Ta8AlCsSiTe8 (#75); r2SCAN+rVV10; formation energy: -0.60 eV per atom
Cu3AsO4 (I-42m), (112) surface; r2SCAN+rVV10; surface energy γ: 0.22 J/m^2
Zr4SiCN4 (#156); r2SCAN; crystallographic density Dx: 6.45 g/cm3; cohesive energy Ec: 6.94 eV per atom; density of states at the Fermi level: 0.141 per eV per atom
Cu3Ni2Ce (#191); PBEsol; K0: 146 GPa
Au2In (I4/mmm); r2SCAN; shear modulus G: 11 GPa; Young's modulus: 31 GPa
Nb2KRbTe4 (#164); r2SCAN+rVV10; crystallographic density Dx: 5.98 g/cm3; E_compound − E_competing phases: 51 meV atom⁻¹; cohesive energy Ec: 3.95 eV per atom
Be2Li6O5 (#2); r2SCAN; K0: 82 GPa
silver bismuth disulfide (#123); r2SCAN+rVV10; crystallographic density Dx: 7.22 g/cm3; E_compound − E_competing phases: 102 meV atom⁻¹; cohesive energy Ec: 3.20 eV per atom; density of states at the Fermi level: 0.19 per eV per atom [lab value: AgBiS2 (matildite, P-3m1): density = 6.9 g/cm³ (measured density)]
PdK3H3 (#136); derived from HSE06, and from the study of self-trapping (r2SCAN, with the carrier's self-interaction removed), with any spin-orbit correction; calculated conduction band minimum relative to the small hole polaron level, with any spin-orbit correction to Eg: 1.17 eV
Zr2TaSi2 (P4/mbm); r2SCAN; formation energy: -0.88 eV per atom
MoBiTlO5 (#2); r2SCAN; K0: 21 GPa
neodymium dioxymonocyanamide (#164); G0W0@r2SCAN (remark: 4f levels left out); bandgap calculated with G0W0: 5.62 eV
Ba2AgO3 (Immm); r2SCAN+rVV10; maximum magnetic moment on an individual atom: 0.13 μB; μ_0M_s: 0.00 T; energetic preference for ferromagnetism over the lowest-lying alternative ordering: -8 meV per magnetic atom
TaBa3F11 (#69); r2SCAN+rVV10; crystallographic density Dx: 5.52 g/cm3; E_compound − E_competing phases: 19 meV atom⁻¹; cohesive energy Ec: 5.63 eV per atom
MoTi4N5 (#87); r2SCAN; shear modulus G: 174 GPa; Young's modulus: 440 GPa
Y3ThCu8 (Pmm2); r2SCAN; calculated energy band gap: 0.00 eV
WTa2C3 (#62), isolated Cu solute atom; r2SCAN; solution energy of Cu: 3.10 eV; solution energy of Cu at the solubility limit: 3.10 eV; Cu impurity relaxation volume Ω_rel: -1.8 Å^3; enthalpy of solution at saturation relative to that from the pure element: 0.00 eV
copper(I) phosphate (#121); r2SCAN; crystallographic density Dx: 5.32 g/cm3; cohesive energy Ec: 4.49 eV per atom; density of states at the Fermi level: 0.096 per eV per atom
OsRe16MoAs42(100) slab (#8); r2SCAN+rVV10; surface energy γ: 1.07 J/m^2
Ca7SnNb8F48 (P1); r2SCAN (remark: the magnetic order is undecided); magnetic moment: 0.12 μB/atom
CoZn3Se4(110) slab (#26); r2SCAN; surface energy γ: 0.46 J/m^2
Hg7Ba14Ra7Na13KAs14S14 (#143); r2SCAN; calculated energy band gap: 1.29 eV
Y2Tc2O7 (Fd-3m); HSE06; calculated energy band gap: 2.89 eV
WAlO4 (#109); r2SCAN; formation energy: -2.63 eV per atom